1. YNiSi2 (R-3m): r2SCAN 400–700 nm absorption cross section per volume of a sphere in water in the small-particle limit 13 μm²/μm³, 700–1350 nm absorption cross section per volume of a sphere in water in the small-particle limit 7.3 μm²/μm³